We ran r2SCAN+rVV10 on a Pca2_1 HfO2 (010) slab in vacuum (6 cation layers) (polar c direction, ε_∥ = +3% (biaxial), both faces bare) (remark: not checked against measurements; it may have no barrier to the lower form; only metastable) and found that its average surface M–O_2c bond length is 1.97 Å, its Bader partial charge averaged over surface oxygen atoms bridging 2 cations is -1.21 e, its average surface M–O_4c bond length is 2.25 Å and its Bader partial charge averaged over surface oxygen atoms bridging 4 cations is -1.37 e.

When a single Cu atom adsorbed on Mo(110) precovered with a (2×1) half monolayer of O in threefold hollows is calculated with r2SCAN+rVV10, the nearest-neighbour distance to Mo at the saddle point for the most facile hop is 2.46 Å, the saddle-point height over the outermost atom of the clean surface, lowest-energy hopping path is 0.99 Å, the QTAIM (Bader) charge at the saddle point of the lowest-barrier hop is 0.04 e and the size of the adatom's Hirshfeld spin moment at the activated state of the easiest hop is 0.00 μ_B.

When non-crystalline Ni3Si (melt-quench model, fixed atomic positions) is calculated with r2SCAN + Kubo-Greenwood on PBEsol geometries (remark: this method missed its lab check on glasses; one sample is partly crystalline; a learned potential made the glass), the zero-temperature resistivity is 90.2 μΩ·cm.

When Ti at the coincidence interface of Rh(111) with N-terminated TiN(111) (one solute atom per 1.00 nm², matched at 16:13 surface cells, rotated by 13.9°, TiN strained by -0.4% and -0.4%) is calculated with r2SCAN (remark: this method missed its lab check; an idealized interface, with no sites tried inside the TiN; the host has moments that may be an artifact), the Rice-Wang change in work of separation per solute atom, solute on the Rh fracture surface (negative if embrittling) is 0.91 eV and the change in the Griffith work of interfacial separation due to the solute (solute on the Rh fracture surface) is 0.15 J/m2.